bare Mo(110), surface Mo atom (bonded to 10 Mo, and to Al of the adsorbate; 0.1 Å below the adsorbate-free surface's top heavy atom) beside intact adsorbed AlCl3, coverage 0.89 per nm² by RPBE ΔSCF on r²SCAN+rVV10 geometries (remark: its lab check passed, but had no case like this; at best metastable, as a reacted form is lower) → core-level Mo 3d5/2 binding energy (from the Fermi level, calibrated to one measured line) 227.42 eV, core-level Mo 3d5/2 binding-energy shift (relative to the substrate's own line) -0.48 eV